Task: estimate the rev-vdW-DF2//r²SCAN+rVV10 result for WF6 adsorbed on a full inhibitor layer of butanethiol (bound by BuSH → C4H9S* + ½ H2; 6.1 per nm²) on bare (110) face of tungsten (cell footprint 1.48 nm²) (remark: not checked against measurements; the adsorbed precursor is ionized, so this holds only at about one per cell).
Answer: E_ads of the molecule (negative = bound) -0.78 eV

Q: What does r²SCAN+rVV10 give for MoCl5 adsorbed on a full inhibitor layer of (dimethylamino)trimethylsilane (bound by SiMe3(NMe2) → SiC5H14N* + ½ H2; 2.0 per nm²), less one molecule per cell, on bare Rh(111) (0.99 nm² cell) (remark: not checked against measurements; r2SCAN+rVV10's magnetism here may be an artefact)?
A: The E_ads of the molecule (negative = bound) is -4.48 eV.

Task: estimate the r²SCAN+rVV10 result for HfCl4 adsorbed on a full inhibitor layer of butanethiol (bound by BuSH → C4H9S* + ½ H2; 6.5 per nm²) on clean (110) surface of NiAl (cell footprint 0.92 nm²) (remark: not checked against measurements).
Answer: E_ads of the molecule (negative = bound) -0.33 eV

Task: estimate the HSE06-D3(BJ)//r²SCAN+rVV10 result for bis(ethylcyclopentadienyl)ruthenium adsorbed on a full inhibitor layer of bis(dimethylamino)dimethylsilane (bound by SiMe2(NMe2)2 + H* → SiC4H12N* + C2H7N; 1.7 per nm²), less one molecule per cell, on amorphous HfO2 with 6.7 OH per nm² (1.19 nm² cell) (remark: not checked against measurements; one patch of a glass that a learned potential made).
Answer: E_ads of the molecule (negative = bound) -1.59 eV

Task: estimate the RPBE//r²SCAN+rVV10 result for H2 adsorbed on a full inhibitor layer of hexafluoroacetylacetone (enol) (bound by Hhfac → C5HO2F6* + ½ H2; 2.8 per nm²) on clean (100) surface of TiN (cell footprint 1.78 nm²) (remark: r2SCAN+rVV10 missed its lab check on layers' densities and losses).
Answer: E_ads of the molecule (negative = bound) 0.16 eV

Task: estimate the optB88-vdW//r²SCAN+rVV10 result for H2 adsorbed on amorphous TiO2 with 4.1 OH per nm² after the reaction O-H* + Mo(PhEt)2 → O-Mo(PhEt)(PhEt·H)* (cell footprint 1.46 nm²) (remark: not checked against measurements; one patch of a glass that a learned potential made; the precursor's own reaction is doubtful).
Answer: E_ads of the molecule (negative = bound) -0.12 eV

Q: What does rev-vdW-DF2//r²SCAN+rVV10 give for HfCl4 adsorbed on β-Si3N4(0001) terminated with 6.0 Cl/nm² and 6.0 NH/nm² (cell footprint 1.50 nm²) (remark: not checked against measurements)?
A: The E_ads of the molecule (negative = bound) is -0.29 eV.

Q: What does optB88-vdW//r²SCAN+rVV10 give for tris(tert-butoxy)(hydroxy)silane adsorbed on a full inhibitor layer of (dimethylamino)trimethylsilane (bound by SiMe3(NMe2) → SiC5H14N* + ½ H2; 2.0 per nm²) on bare (110) face of molybdenum (cell footprint 1.54 nm²) (remark: not checked against measurements)?
A: The E_ads of the molecule (negative = bound) is -0.99 eV.

Task: estimate the rev-vdW-DF2//r²SCAN+rVV10 result for bis(ethylcyclopentadienyl)ruthenium adsorbed on a full inhibitor layer of butanethiol (bound by BuSH + OH* → C4H9S* + H2O; 5.8 per nm²), less one molecule per cell, on hexagonal-phase La2O3(0001) hydroxylated to 10.0 OH groups/nm² (cell footprint 1.20 nm²) (remark: not checked against measurements; the slab has a lower form; the surface has many forms, and lower ones may exist).
Answer: E_ads of the molecule (negative = bound) -0.73 eV

Q: What does r²SCAN+rVV10 give for bis(ethylcyclopentadienyl)ruthenium adsorbed on a full inhibitor layer of (dimethylamino)dimethyl(octyl)silane (bound by SiMe2(nOct)(NMe2) → SiC12H28N* + ½ H2; 1.9 per nm²) on bare Ru(0001) (1.57 nm² cell) (remark: not checked against measurements; the inhibitors move aside, over an unknown barrier)?
A: The E_ads of the molecule (negative = bound) is -0.94 eV.

Task: estimate the HSE06-D3(BJ)//r²SCAN+rVV10 result for MoO2Cl2 adsorbed on a full inhibitor layer of butanethiol (bound by BuSH + OH* → C4H9S* + H2O; 5.5 per nm²), less one molecule per cell, on (0001) facet of wurtzite-type ZnO bearing 5.6 bridging hydroxyl (OH) groups per square nanometer (cell footprint 1.44 nm²) (remark: not checked against measurements; it binds more strongly between the inhibitors; the polar slab has an unscreened field).
Answer: E_ads of the molecule (negative = bound) -0.47 eV

Task: estimate the ωB97M-V//r²SCAN+rVV10 result for MoO2Cl2 adsorbed on a full inhibitor layer of phenylphosphonic acid (bound by PhPO3H2 + OH* → PC6H6O3* + H2O; 3.4 per nm²), less one molecule per cell, on non-crystalline SiO2 with 4.1 surface OH groups per square nanometer (cell footprint 1.45 nm²) (remark: not checked against measurements; one patch of a glass that a learned potential made; the slab has a lower form).
Answer: E_ads of the molecule (negative = bound) -1.48 eV

Task: estimate the RPBE//r²SCAN+rVV10 result for tetrakis(ethylmethylamido)hafnium adsorbed on bare W-terminated (0001) surface of WC (cell footprint 0.88 nm²) (remark: not checked against measurements; a lower, reacted state exists; crowded by its periodic images).
Answer: E_ads of the molecule (negative = bound) 0.35 eV

Task: estimate the r²SCAN+rVV10 result for H2 adsorbed on a full inhibitor layer of trimethoxy(propyl)silane (bound by Si(nPr)(OMe)3 + H* → SiC5H13O2* + CH4O; 2.0 per nm²) on amorphous WO3 with 4.1 × 10¹⁴ OH/cm² (model of W native oxide) (cell footprint 1.46 nm²) (remark: this method missed its lab check on layers' densities and losses; one patch of a glass that a learned potential made).
Answer: E_ads of the molecule (negative = bound) -0.06 eV

Q: What does r²SCAN+rVV10 give for bis(ethylcyclopentadienyl)ruthenium adsorbed on a full inhibitor layer of octylphosphonic acid (bound by OctPO3H2 → PC8H18O3* + ½ H2; 5.4 per nm²), less one molecule per cell, on bare (111) face of copper (cell footprint 1.48 nm²) (remark: not checked against measurements; the reference layer relaxed to a lower form)?
A: The E_ads of the molecule (negative = bound) is -0.51 eV.

Task: estimate the optB88-vdW//r²SCAN+rVV10 result for H2 adsorbed on a full inhibitor layer of ethanol (bound by EtOH → C2H5O* + ½ H2; 5.4 per nm²) on bare (0001) face of cobalt (cell footprint 1.47 nm²) (remark: r2SCAN+rVV10 missed its lab check on layers' densities and losses; a bond of the adsorbed molecule is much longer than in the gas).
Answer: E_ads of the molecule (negative = bound) 0.08 eV